Computed values

hexagonal Ti2AlC(0001)/tetragonal Ga2AsP(112) [zincblende (110)] junction
functional: r²SCAN+rVV10
d_min (film–substrate): 2.41 Å
interface dipole potential: 0.30 eV